Calculated properties

1. CoZr2S4(010) surface (Cm, No. 8), 7.2 Å thick film: r2SCAN meta-GGA electron affinity χ 4.23 eV